DFT results

an isolated pair of neutral Sc and Ti atoms, lowest electronic state found, relative to the separate atoms
functional: scalar-relativistic r2SCAN
remark: not checked against measurements; r2SCAN's free Ti atom has a configuration that isn't the lowest in CCSD(T)
interaction energy (0.8 Å apart): 177.6 eV
interaction energy (0.9 Å apart): 111.6 eV
interaction energy (1 Å apart): 71.39 eV
interaction energy (1.1 Å apart): 45.12 eV
interaction energy (1.2 Å apart): 28.31 eV
interaction energy (1.3 Å apart): 17.17 eV

an isolated pair of neutral Na and Pd atoms, lowest electronic state found, relative to the separate atoms
functional: scalar-relativistic PBE0
remark: not checked against measurements
interaction energy (0.5 Å apart): 987.1 eV
interaction energy (0.6 Å apart): 553.7 eV
interaction energy (0.7 Å apart): 330.7 eV
interaction energy (0.8 Å apart): 205.7 eV
interaction energy (0.9 Å apart): 130.9 eV
interaction energy (1 Å apart): 83.88 eV

neutral F atom interacting with a neutral Se atom in vacuum, state: lowest found, energy reference: free atoms
functional: scalar-relativistic Hartree-Fock
remark: not checked against measurements
interaction energy (0.15 Å apart): 10199.3 eV
interaction energy (0.2 Å apart): 5880.7 eV
interaction energy (0.25 Å apart): 3783.3 eV
interaction energy (0.3 Å apart): 2495.1 eV
interaction energy (0.35 Å apart): 1693.4 eV
interaction energy (0.4 Å apart): 1184.5 eV

neutral Ar atom interacting with a neutral Sn atom in vacuum, state: lowest found, energy reference: free atoms
functional: scalar-relativistic ωB97M-V
remark: not checked against measurements
interaction energy (2 Å apart): 3.651 eV
interaction energy (2.2 Å apart): 1.704 eV
interaction energy (2.4 Å apart): 0.761 eV
interaction energy (2.6 Å apart): 0.305 eV
interaction energy (2.8 Å apart): 0.091 eV
interaction energy (3 Å apart): -0.003 eV

neutral S atom interacting with a neutral Mo atom in vacuum, state: lowest found, energy reference: free atoms
functional: scalar-relativistic LDA
remark: not checked against measurements
interaction energy (0.2 Å apart): 12013.1 eV
interaction energy (0.25 Å apart): 7349.1 eV
interaction energy (0.3 Å apart): 4820.1 eV
interaction energy (0.35 Å apart): 3353.2 eV
interaction energy (0.4 Å apart): 2386.6 eV
interaction energy (0.45 Å apart): 1698.6 eV

neutral Al atom interacting with a neutral Cs atom in vacuum, state: lowest found, energy reference: free atoms
functional: scalar-relativistic Hartree-Fock
remark: not checked against measurements
interaction energy (0.6 Å apart): 804.9 eV
interaction energy (0.7 Å apart): 496.0 eV
interaction energy (0.8 Å apart): 311.6 eV
interaction energy (0.9 Å apart): 205.0 eV
interaction energy (1 Å apart): 141.8 eV
interaction energy (1.1 Å apart): 101.9 eV

neutral B atom interacting with a neutral K atom in vacuum, state: lowest found, energy reference: free atoms
functional: scalar-relativistic PBE0
remark: not checked against measurements
interaction energy (0.07 Å apart): 12160.6 eV
interaction energy (0.1 Å apart): 7204.4 eV
interaction energy (0.125 Å apart): 5078.3 eV
interaction energy (0.15 Å apart): 3771.4 eV
interaction energy (0.2 Å apart): 2288.2 eV
interaction energy (0.25 Å apart): 1480.4 eV

neutral Cr atom interacting with a neutral Br atom in vacuum, state: lowest found, energy reference: free atoms
functional: scalar-relativistic ωB97M-V
remark: not checked against measurements
interaction energy (2 Å apart): -2.373 eV

neutral Te atom interacting with a neutral Au atom in vacuum, state: lowest found, energy reference: free atoms
functional: scalar-relativistic r2SCAN
remark: not checked against measurements
interaction energy (0.4 Å apart): 8801.1 eV
interaction energy (0.45 Å apart): 6144.8 eV
interaction energy (0.5 Å apart): 4445.6 eV
interaction energy (0.6 Å apart): 2493.3 eV
interaction energy (0.7 Å apart): 1442.7 eV
interaction energy (0.8 Å apart): 861.5 eV

neutral K atom interacting with a neutral Xe atom in vacuum, state: lowest found, energy reference: free atoms
functional: scalar-relativistic ωB97M-V
remark: not checked against measurements
interaction energy (3.25 Å apart): 0.205 eV
interaction energy (3.5 Å apart): 0.111 eV
interaction energy (3.75 Å apart): 0.067 eV

isolated He⁰–He⁰ atom pair, state: lowest found, energy reference: free atoms
functional: scalar-relativistic Hartree-Fock
remark: the same calculation in r2SCAN missed its lab check on noble gases' repulsion below 80 eV
interaction energy (0.25 Å apart): 87.60 eV
interaction energy (0.3 Å apart): 64.86 eV
interaction energy (0.35 Å apart): 50.74 eV
interaction energy (0.4 Å apart): 41.41 eV
interaction energy (0.45 Å apart): 34.14 eV
interaction energy (0.5 Å apart): 28.20 eV

neutral Tc atom interacting with a neutral Os atom in vacuum, state: lowest found, energy reference: free atoms
functional: scalar-relativistic PBE0
remark: not checked against measurements
interaction energy (0.35 Å apart): 10860.3 eV
interaction energy (0.4 Å apart): 7441.8 eV
interaction energy (0.45 Å apart): 5175.7 eV
interaction energy (0.5 Å apart): 3652.6 eV
interaction energy (0.6 Å apart): 1960.3 eV
interaction energy (0.7 Å apart): 1123.3 eV

neutral Na atom interacting with a neutral Tc atom in vacuum, state: lowest found, energy reference: free atoms
functional: scalar-relativistic MP2
remark: not checked against measurements
interaction energy (0.6 Å apart): 517.3 eV
interaction energy (0.7 Å apart): 303.6 eV
interaction energy (0.9 Å apart): 126.0 eV
interaction energy (1 Å apart): 83.59 eV
interaction energy (1.1 Å apart): 55.51 eV
interaction energy (1.2 Å apart): 37.04 eV

neutral In atom interacting with a neutral Ba atom in vacuum, state: lowest found, energy reference: free atoms
functional: scalar-relativistic r2SCAN
remark: not checked against measurements
interaction energy (0.35 Å apart): 9809.0 eV
interaction energy (0.4 Å apart): 6862.5 eV
interaction energy (0.45 Å apart): 4935.4 eV
interaction energy (0.5 Å apart): 3636.4 eV
interaction energy (0.6 Å apart): 2024.9 eV
interaction energy (0.7 Å apart): 1195.9 eV

neutral Mg atom interacting with a neutral Te atom in vacuum, state: lowest found, energy reference: free atoms
functional: scalar-relativistic Hartree-Fock
remark: not checked against measurements
interaction energy (1.2 Å apart): 48.79 eV
interaction energy (1.3 Å apart): 33.99 eV
interaction energy (1.4 Å apart): 24.00 eV
interaction energy (1.5 Å apart): 16.94 eV
interaction energy (1.6 Å apart): 11.81 eV
interaction energy (1.8 Å apart): 5.263 eV

neutral Ar atom interacting with a neutral Re atom in vacuum, state: lowest found, energy reference: free atoms
functional: scalar-relativistic Hartree-Fock
remark: not checked against measurements; lacks spin-orbit coupling, which matters here
interaction energy (1 Å apart): 148.2 eV
interaction energy (1.1 Å apart): 98.40 eV
interaction energy (1.2 Å apart): 66.43 eV
interaction energy (1.3 Å apart): 45.68 eV
interaction energy (1.4 Å apart): 31.96 eV
interaction energy (1.5 Å apart): 22.71 eV

neutral Ne atom interacting with a neutral Cr atom in vacuum, state: lowest found, energy reference: free atoms
functional: scalar-relativistic ωB97M-V
remark: not checked against measurements
interaction energy (0.125 Å apart): 11703.3 eV
interaction energy (0.15 Å apart): 8490.7 eV
interaction energy (0.2 Å apart): 4845.0 eV
interaction energy (0.25 Å apart): 3018.4 eV
interaction energy (0.3 Å apart): 2024.7 eV
interaction energy (0.35 Å apart): 1430.3 eV

neutral Co atom interacting with a neutral Kr atom in vacuum, state: lowest found, energy reference: free atoms
functional: scalar-relativistic r2SCAN
remark: not checked against measurements; r2SCAN's free Co atom has a configuration that isn't the lowest in CCSD(T)
interaction energy (1.5 Å apart): 11.65 eV
interaction energy (1.6 Å apart): 7.479 eV
interaction energy (1.8 Å apart): 3.160 eV
interaction energy (2 Å apart): 1.346 eV
interaction energy (2.2 Å apart): 0.494 eV
interaction energy (2.4 Å apart): 0.161 eV

an isolated pair of neutral Ar and Ni atoms, lowest electronic state found, relative to the separate atoms
functional: scalar-relativistic PBE0
remark: not checked against measurements
interaction energy (1.1 Å apart): 40.46 eV
interaction energy (1.2 Å apart): 25.86 eV
interaction energy (1.3 Å apart): 16.34 eV
interaction energy (1.4 Å apart): 10.21 eV
interaction energy (1.5 Å apart): 6.353 eV
interaction energy (1.6 Å apart): 3.996 eV

neutral F atom interacting with a neutral I atom in vacuum, state: lowest found, energy reference: free atoms
functional: scalar-relativistic Hartree-Fock
remark: not checked against measurements
interaction energy (0.5 Å apart): 941.9 eV
interaction energy (0.6 Å apart): 537.8 eV
interaction energy (0.7 Å apart): 328.8 eV
interaction energy (0.8 Å apart): 208.3 eV
interaction energy (0.9 Å apart): 129.5 eV
interaction energy (1 Å apart): 77.79 eV

neutral Li atom interacting with a neutral Ti atom in vacuum, state: lowest found, energy reference: free atoms
functional: scalar-relativistic CCSD(T)
remark: not checked against measurements
interaction energy (1.3 Å apart): 5.808 eV
interaction energy (1.4 Å apart): 4.216 eV
interaction energy (1.5 Å apart): 3.106 eV
interaction energy (1.6 Å apart): 2.312 eV
interaction energy (1.8 Å apart): 1.204 eV
interaction energy (2 Å apart): 0.474 eV

neutral Ga atom interacting with a neutral Tl atom in vacuum, state: lowest found, energy reference: free atoms
functional: scalar-relativistic ωB97M-V
remark: not checked against measurements
interaction energy (0.8 Å apart): 538.8 eV
interaction energy (0.9 Å apart): 335.7 eV
interaction energy (1 Å apart): 212.4 eV

neutral Si atom interacting with a neutral Ti atom in vacuum, state: lowest found, energy reference: free atoms
functional: scalar-relativistic r2SCAN
remark: not checked against measurements; r2SCAN's free Ti atom has a configuration that isn't the lowest in CCSD(T)
interaction energy (0.8 Å apart): 175.8 eV
interaction energy (0.9 Å apart): 112.5 eV
interaction energy (1 Å apart): 70.14 eV
interaction energy (1.1 Å apart): 43.30 eV
interaction energy (1.2 Å apart): 26.88 eV
interaction energy (1.3 Å apart): 16.81 eV

neutral Ne atom interacting with a neutral I atom in vacuum, state: lowest found, energy reference: free atoms
functional: scalar-relativistic MP2
remark: not checked against measurements
interaction energy (1.8 Å apart): 4.368 eV
interaction energy (2 Å apart): 2.219 eV
interaction energy (2.2 Å apart): 1.107 eV
interaction energy (2.4 Å apart): 0.538 eV
interaction energy (2.6 Å apart): 0.251 eV
interaction energy (2.8 Å apart): 0.108 eV

neutral H atom interacting with a neutral Ba atom in vacuum, state: lowest found, energy reference: free atoms
functional: scalar-relativistic LDA
remark: not checked against measurements
interaction energy (1.2 Å apart): 5.946 eV
interaction energy (1.3 Å apart): 3.394 eV
interaction energy (1.4 Å apart): 1.588 eV
interaction energy (1.5 Å apart): 0.292 eV
interaction energy (1.6 Å apart): -0.639 eV
interaction energy (1.8 Å apart): -1.766 eV

an isolated pair of neutral Li and Ca atoms, lowest electronic state found, relative to the separate atoms
functional: scalar-relativistic MP2
remark: not checked against measurements
interaction energy (0.07 Å apart): 7773.1 eV
interaction energy (0.1 Å apart): 4624.9 eV
interaction energy (0.125 Å apart): 3269.0 eV
interaction energy (0.15 Å apart): 2435.1 eV
interaction energy (0.2 Å apart): 1495.1 eV
interaction energy (0.25 Å apart): 986.3 eV

an isolated pair of neutral Cr and Ag atoms, lowest electronic state found, relative to the separate atoms
functional: scalar-relativistic CCSD(T)
remark: not checked against measurements
interaction energy (0.3 Å apart): 7399.5 eV
interaction energy (0.35 Å apart): 4973.0 eV
interaction energy (0.4 Å apart): 3470.0 eV
interaction energy (0.45 Å apart): 2494.0 eV
interaction energy (0.5 Å apart): 1843.0 eV
interaction energy (0.6 Å apart): 1018.9 eV

neutral Se atom interacting with a neutral Os atom in vacuum, state: lowest found, energy reference: free atoms
functional: scalar-relativistic CCSD(T)
remark: not checked against measurements; lacks spin-orbit coupling, which matters here
interaction energy (1.1 Å apart): 128.1 eV
interaction energy (1.2 Å apart): 79.29 eV
interaction energy (1.3 Å apart): 48.43 eV
interaction energy (1.4 Å apart): 28.80 eV
interaction energy (1.5 Å apart): 16.25 eV
interaction energy (1.6 Å apart): 8.279 eV

neutral Na atom interacting with a neutral Nb atom in vacuum, state: lowest found, energy reference: free atoms
functional: scalar-relativistic MP2
remark: not checked against measurements
interaction energy (0.25 Å apart): 5300.5 eV
interaction energy (0.3 Å apart): 3451.8 eV
interaction energy (0.35 Å apart): 2358.1 eV
interaction energy (0.4 Å apart): 1682.2 eV
interaction energy (0.45 Å apart): 1239.2 eV
interaction energy (0.5 Å apart): 923.6 eV

neutral Ni atom interacting with a neutral Xe atom in vacuum, state: lowest found, energy reference: free atoms
functional: scalar-relativistic ωB97M-V
remark: not checked against measurements
interaction energy (0.7 Å apart): 706.3 eV
interaction energy (0.8 Å apart): 429.0 eV
interaction energy (0.9 Å apart): 259.6 eV
interaction energy (1 Å apart): 158.3 eV
interaction energy (1.1 Å apart): 98.45 eV
interaction energy (1.2 Å apart): 62.32 eV

an isolated pair of neutral Fe and Tc atoms, lowest electronic state found, relative to the separate atoms
functional: scalar-relativistic MP2
remark: not checked against measurements; less sure, as one determinant describes the pair poorly
interaction energy (2 Å apart): -0.090 eV

neutral K atom interacting with a neutral Sn atom in vacuum, state: lowest found, energy reference: free atoms
functional: scalar-relativistic MP2
remark: not checked against measurements
interaction energy (0.7 Å apart): 585.8 eV
interaction energy (0.8 Å apart): 361.0 eV
interaction energy (0.9 Å apart): 234.3 eV
interaction energy (1 Å apart): 157.9 eV
interaction energy (1.1 Å apart): 108.7 eV
interaction energy (1.2 Å apart): 75.42 eV